Calculated properties

According to r2SCAN, PbTaSbO6 (P-31c) has an in-plane (ab) electron effective mass of 0.42 m_0 and a c-axis electron effective mass of 1.1 m_0.
According to r2SCAN, intermetallic Pd5PtCu2 (Pbam) has an enthalpy of formation of -0.08 eV atom⁻¹.